DFT results

## EuPtCd in Pnma
r²SCAN results
absolute value of the spin moment μ_S at the Eu site (SOC included): 6.71 Bohr magnetons
total spin magnetization with SOC: 6.94 μB per formula unit

## SrLa3Ga2 in Pmc2_1
r²SCAN results
zz component of the Sr electric-field-gradient tensor in its principal axis system: 2.65 ×10²¹ V/m²
quadrupole asymmetry parameter for strontium: 0.79
absolute value of eQV_zz/h at the strontium nucleus: 19.6 MHz
highest Sr NQR frequency: 3.09 MHz

## CoRh5Ga6 in Immm
r²SCAN results
zz component of the Co electric-field-gradient tensor in its principal axis system: -0.95 ×10²¹ V/m²
quadrupole asymmetry parameter for cobalt: 0.60
absolute value of eQV_zz/h at the cobalt nucleus: 9.66 MHz
highest Co NQR frequency: 1.99 MHz

## NaH2PO4 in P2_1/c
HSE results
calculated smallest direct gap: 7.35 eV
calculated SOC-corrected band gap: 7.27 eV

## Ca3InGa3 in C2/m
r²SCAN results
Fermi-level density of states: 0.47 per eV per atom

## Pt12ZnSn3 in P4/mmm
r²SCAN results
average volume per atom: 15.9 Å^3/atom

## Sc2Hf4Sn3N3 in C2/c
r²SCAN results
average Bader charge of Sc: 1.53 e
average Bader charge of Hf: 1.54 e
average Bader charge of Sn: -1.06 e
average Bader charge of N: -2.02 e

## PbIr4S8 in C2
r²SCAN results
6s orbital population per Pb atom (occupied states): 1.9
DOS-weighted average of E − E_VBM over occupied Pb 6s states: -8.03 eV
6p orbital population per Pb atom (occupied states): 1.6
5d orbital population per Ir atom (occupied states): 7.5
DOS-weighted average of E − E_VBM over occupied Ir 5d states: -3.17 eV
3p orbital population per S atom (occupied states): 4.4

## TaIr2Zn in Pmmm
r²SCAN results
shortest Ir–Zn distance: 2.68 Å
shortest Ta–Ir distance: 2.73 Å

## Sc3AsS2 in P-3m1
r²SCAN results
mean interband ε″ (800–2500 nm): 4.9

## ScCo6As4 in P-6m2
r²SCAN results
3d orbital population per Sc atom (occupied states): 2.0
Sc 3d-band center vs. E_F (occupied states): -2.91 eV
3d orbital population per Co atom (occupied states): 7.9
Co 3d-band center vs. E_F (occupied states): -2.06 eV
4s orbital population per As atom (occupied states): 1.6
As 4s-band center vs. E_F (occupied states): -12.61 eV

## Ba3Ir4In4 in I-43m
r²SCAN results
5p orbital population per In atom (occupied states): 2.4
In 5p-band center vs. E_F (occupied states): -2.35 eV

## PtC10N2H8Cl2F2 in P-1
r²SCAN+rVV10 shifted to the HSE06 gap results
refractive index in the long-wavelength limit: 1.84
optical permittivity ε_opt: 3.40
index of refraction n for 589 nm light: 1.90
long-wavelength Δn: 0.320
birefringence at 589 nm: 0.370
Abbe's number: 21

## WRu3Si2 in P4/mmm
r²SCAN results
remark: metallic, and in good metals electrons carry most of the heat
electronic thermal conductivity at 300 K from the Wiedemann–Franz law (PBEsol): 47 W/m-K
B/G ratio: 2.11
longitudinal sound velocity: 6.56 km/s
transverse speed of sound: 3.54 km/s
average sound velocity: 3.95 km/s
θ_Debye: 499 K
minimum lattice thermal conductivity: 1.4 W/m-K

## Pt5InP in P4/mmm
r²SCAN results
remark: metallic, and in good metals electrons carry most of the heat
electronic contribution to the thermal conductivity at 300 K (Wiedemann–Franz law): 43 W/m-K
B/G ratio: 3.42
longitudinal sound velocity: 4.31 km/s
transverse speed of sound: 1.98 km/s
average sound velocity: 2.23 km/s
θ_Debye: 264 K
minimum lattice thermal conductivity: 0.73 W/m-K

## Ge2ClF4 in P1
r²SCAN results
calculated bandgap: 4.30 eV

## SrIrPd2Al4 in R-3m
r²SCAN results
average Bader volume of Sr: 21.6 Å^3
average Bader volume of Ir: 27.0 Å^3
average Bader volume of Pd: 27.5 Å^3
average Bader volume of Al: 11.6 Å^3

## C6H9NO3 in Pca21
r²SCAN+rVV10 results
average Bader charge of C: 0.69 e
average Bader charge of H: 0.09 e
average Bader charge of O: -1.20 e
average Bader charge of N: -1.32 e

## BaCuRuO5 in C2/c
r²SCAN+U results
total magnetic moment per atom: 0.00 Bohr magnetons per atom

## TiRh3Ga2 in Cmmm
r²SCAN results
shortest Rh–Ga distance: 2.59 Å
shortest Ti–Rh distance: 2.60 Å

## Ba3Al(BO3)3 in R-3
r²SCAN results
stiffness coefficient c11: 151 GPa
stiffness coefficient c12: 58.5 GPa
stiffness coefficient c13: 62.3 GPa
stiffness coefficient c33: 218 GPa
stiffness coefficient c44: 49.7 GPa
stiffness coefficient c14: 1.7 GPa

## Ag3Cd4 in Immm
r²SCAN results
orbital-resolved DOS at E_F for Ag 4d (eV⁻¹ per Ag atom): 0.025
orbital-resolved DOS at E_F for Cd 4d (eV⁻¹ per Cd atom): 0.004

## Ca2PbSnS4 in P2/m
r²SCAN results
electron effective mass along [010]: 0.26 m0
m_e*[100]: 0.27 m0
electron effective mass perpendicular to the ab plane: 0.86 m0

## FeNi6Pd in P-6m2
r²SCAN results
average Bader charge of Fe: 0.52 e
average Bader charge of Ni: -0.03 e
average Bader charge of Pd: -0.36 e

## Ca2CuAs2 in C2/m
r²SCAN results
Fermi-level density of states: 0.066 per eV per atom

## Sr2CeTaO6 in P2_1/c
HSE results
size of the largest magnetic moment inside any cerium atomic sphere: 0.93 Bohr magnetons

## Cs2TlTcCl6 in Fm-3m
r²SCAN+rVV10 results
enthalpy of formation: -1.61 eV/atom

## CaIn2Bi5 in I4/mmm
r²SCAN+rVV10 results
5s orbital population per In atom (occupied states): 1.5
In 5s-band center vs. E_F (occupied states): -4.47 eV
5p orbital population per In atom (occupied states): 1.7
6s orbital population per Bi atom (occupied states): 1.9
Bi 6s-band center vs. E_F (occupied states): -10.83 eV
6p orbital population per Bi atom (occupied states): 3.3

## Sc2NbRu5B2 in P4/mbm
r²SCAN results
reflectivity for light of wavelength 450 nm: 54 %
reflectivity for light of wavelength 550 nm: 53 %
reflectivity for light of wavelength 633 nm: 48 %
reflectivity for light of wavelength 650 nm: 47 %

## MgSn2O2(PO4)2 in Fdd2
r²SCAN results
zz component of the P electric-field-gradient tensor in its principal axis system: 2.04 ×10²¹ V/m²
quadrupole asymmetry parameter for phosphorus: 0.67

## Hf3Zr7 in Immm
r²SCAN results
D(E_F) with spin-orbit interaction: 1.08 per eV per atom
cohesive energy E_c including the spin-orbit interaction: 5.66 eV/atom

## CeIr3Si2 in P6/mmm
r²SCAN results
maximum spin moment within an atomic sphere: 0.87 Bohr magnetons